First-principles data

- In8SnPb (space group C2/m): r²SCAN+SOC DOS near E_F (about ±0.2 eV) 0.425 states/eV per atom
- IrRhPt10 (space group I4/mmm): r²SCAN DOS near E_F (about ±0.4 eV) 1.426 states/eV per atom
- Ti8CuAgZn2 (space group I4/mmm): HSE theoretical bandgap 0.0 eV
- SrMg2Si2 (space group I4/mmm): SevenNet-l3i5 (machine-learned potential) bulk modulus 49 GPa
- BaSn2O3 (space group C2/c), applied [001]–[010] shear of +2.25%: GGA-PBEsol (remark: without LO-TO splitting) top zone-centre optical mode 597 cm⁻¹
- Nb3V2Ge (space group Cmmm): PET-MAD-S 1.6 (machine-learned potential) VRH shear modulus G 37.98 GPa, aggregate Young's modulus Y (VRH) 105.4 GPa, highest phonon frequency at q = 0 for the cell used in the calculation 266.4 cm⁻¹, formation energy referenced to the Cmmm phases of V5Ge and Nb5Ge 34.02 meV per atom, Voigt-Reuss-Hill Poisson ratio ν_VRH 0.387, polycrystalline P-wave velocity 5.120 km/s
- Hf3Rh6Zn2Ga (space group Immm), under 10 GPa: r²SCAN average volume per atom 14 Å³/atom
- FrCsAgScCl6 (space group F-43m): GGA-PBEsol bulk modulus 32 GPa
- ordered Zr0.5Ti0.5Te2 (space group C2/m): LDA average volume per atom 27 Å³/atom
- KClF6 (space group R-3): MGGAC hole effective mass (harmonic mean over directions) 4.160 m_0
- NaPS2 (space group C2/c): DSH theoretical lowest direct band-gap energy E_dir 2.504 eV
- SrAgSn (space group P63/mmc): optB86b-vdW average volume per atom 27 Å³/atom